Computed values

[DFT (PBEsol)] CdZn2Sc2O6 [R3m, no. 160]: mean electron mass = 0.35 electron masses
[DFT (PBE)] ordered SrHf0.5Ti0.5O3 [I4/m, no. 87] (remark: doubtful): mean electron mass = 0.78 electron masses
[PBEsol+U] NaFeAsO4 [Pnma] (remark: not the ground state): mean electron mass = 0.39 electron masses
[GFN1-xTB (tight binding)] h-BN [P63/mmc], +1.5% biaxial strain in the (0001) plane: mean electron mass = 0.72 electron masses
[DFT (PBEsol)] GeSi2O6 [C2], +1.6% uniaxial strain along [001], other dimensions held: mean electron mass = 0.53 electron masses
[DFT (PBE)] SiPN3 [Amm2]: mean electron mass = 0.52 electron masses
[DFT-LDA] matlockite-type bismuth oxide bromide, uniaxial [100] strain of -0.75%: mean electron mass = 0.38 electron masses
[DFT (PBE)] InGa2P3 [Cm, no. 8], uniaxial [100] strain of +0.75%: mean electron mass = 0.16 electron masses
[r2SCAN meta-GGA] La2NBr3 [Ibam, no. 72], under an applied pressure of 3 GPa: mean electron mass = 0.97 electron masses
[r2SCAN meta-GGA] ZrSi5Ge6 [P3m1, no. 156] (remark: doubtful: the gap is so narrow that the bands may be inverted): mean electron mass = 1.10 electron masses
[DFT (PBE)] Ba2HfZrO6 [Fm-3m], -1.5% uniaxial strain along [110]: mean electron mass = 0.48 electron masses
[vdW-DF-cx] orthorhombic calcium bromide, -2.4% (100) biaxial strain: mean electron mass = 0.82 electron masses
[DFT (PBE)] MgCdZn2O4 [Pm], -1.6% biaxial strain in the (001) plane: mean electron mass = 0.17 electron masses
[DFT (PBE)] cubic cadmium sulphide [F-43m, no. 216], +1.5% equibiaxial strain in (110), other strain components zero: mean electron mass = 0.12 electron masses [experiment: unstrained CdS (hexagonal, P63mc): electron mass = 0.21 m_e]
[DFT (PBEsol)] manganese(II) sulfide [R-3m, no. 166]: mean electron mass = 0.67 electron masses
[DFT (PBE)] Sc3AlO6 [R-3, no. 148]: mean electron mass = 2.57 electron masses
[DFT (PBEsol)] Ca2GaTaO6 [I4/m] (remark: doubtful): mean electron mass = 0.82 electron masses
[DFT-LDA] ordered Mg0.6Zn0.4O [R-3m, no. 166], -4.5% equibiaxial strain in (0001), other strain components zero: mean electron mass = 0.34 electron masses
[DFT (PBEsol)] Si3GeN4SeO [P1], +0.75% biaxial strain in the (100) plane (remark: doubtful): mean electron mass = 0.44 electron masses
[DFT (PBE)] SrBiSbO6 [P312]: mean electron mass = 0.44 electron masses
[mBJ] cubic PbTiO3 [Pm-3m] (remark: doubtful): mean electron mass = 0.86 electron masses
[DFT (PBEsol)] SrZnAsI [Pmm2, no. 25]: mean electron mass = 0.20 electron masses
[vdW-DF2] SnSeS [P3m1] (remark: doubtful: the gap is so narrow that the bands may be inverted): mean electron mass = 0.07 electron masses
[PBE+D3(BJ)] lithium thiophosphate [I-42m, no. 121], +1.5% (110) biaxial strain (remark: doubtful): mean electron mass = 1.10 electron masses
[r2SCAN meta-GGA] BaCa2Ti3O9 [Cmmm, no. 65], cell parameters taken from BaSr2Ti3O9: mean electron mass = 0.63 electron masses
[DFT (PBEsol)] cubic barium zirconate: mean electron mass = 0.48 electron masses
[GFN1-xTB (tight binding)] β-silicon nitride [P63/m, no. 176], +2.25% (11-20) biaxial strain: mean electron mass = 1.39 electron masses [experiment: Si3N4 (amorphous): electron mass = 0.5 m_e (film, approximate value)]
[PBEsol+U] Li6CdO4 [P42/nmc, no. 137], cell parameters taken from Li6ZnO4: mean electron mass = 0.54 electron masses
[DFT-LDA] CsPbFBr2 [P4/mmm, no. 123], uniaxial [110] strain of -2.25%: mean electron mass = 0.20 electron masses
[DFT (PBEsol)] YSc2AlN4 [C2, no. 5], +0.75% (100) biaxial strain (remark: doubtful: the gap is so narrow that the bands may be inverted): mean electron mass = 0.27 electron masses
[optB88-vdW] CaPbTe2 [P4/mmm, no. 123], +2.4% (001) biaxial strain: mean electron mass = 0.15 electron masses
[PBE+D3] rock-salt CaS [Fm-3m], +0.75% biaxial strain in the (001) plane (remark: doubtful): mean electron mass = 0.42 electron masses